Simulation summary

r²SCAN run on BaB4O7 (Pnma) finished: static dielectric constant = 9
r²SCAN run on K₂Na₄Be₂O₅ (P4₂/mnm, No. 136), T/K = 600 finished: lattice thermal conductivity (a) = 2.1 W/(m K), lattice thermal conductivity (b) = 2.1 W/(m K), lattice thermal conductivity (c) = 1.2 W/(m K)